DFT results

HSE06 run on O vacancy decorated with 2 H atoms near the amorphous HfO2/amorphous SiO2 interface, depth in a-HfO2 = 5.5 Å, relative to interface 1 (remark: one site in one model) finished: total spin magnetisation in charge state 0 = 0.00 Bohr magnetons
DD-PBE0 on HSE06 geometries run on monoclinic Ga2O3, carbon-silicon pair (C_O–Si_Ga), charge 0, spin 1/2, on the Ga site with 4 O at a mean 1.84 Å and the O site with 3 Ga at a mean 1.87 Å, about C1 symmetry, nucleus: O with 1 Si at 1.67 Å and 2 Ga at 2.01 to 2.06 Å, 2.8 Å from the atom with the most spin finished: isotropic part of the ¹⁷O hyperfine tensor = -9.46 MHz, ¹⁷O anisotropic hfi parameter (A∥ − a)/2 = -3.88 MHz, ¹⁷O quadrupolar coupling constant C_Q = 4.62 MHz, Voronoi spin population of the atom = 0.023 electrons
r2SCAN on HSE06 geometries run on wurtzite AlN, yttrium-vacancy pair (Y_Al–V_Al), charge -1, spin 1, about Cs symmetry, nucleus: Y with 5 N at 2.10 to 2.59 Å, part of the defect, 4.19 Å from the atom with the most spin (remark: the isotropic part lacks core polarization) finished: isotropic HFCC of ⁸⁹Y = 0.87 MHz, Y-89 axial HFCC b (A∥ = a_iso + 2b) = -0.73 MHz
HISS run on 4H-SiC, yttrium atom occupying a silicon lattice site, quasi-cubic Si site, spin moment 1 μB in charge state 0 and 0 μB in charge state -1 (remark: such values missed their lab check) finished: lattice relaxation energy in charge state 0, starting from the relaxed structure of charge state -1 = 0.52 eV, Huang-Rhys parameter for charge state 0, from the relaxed geometry of charge state -1 = 12, ħω_eff, charge state q = 0, along the 0/-1 configuration coordinate = 39 meV, lattice relaxation energy in charge state -1, starting from the relaxed structure of charge state 0 = 0.54 eV, Huang-Rhys parameter for charge state -1, from the relaxed geometry of charge state 0 = 12, ħω_eff, charge state q = -1, along the 0/-1 configuration coordinate = 40 meV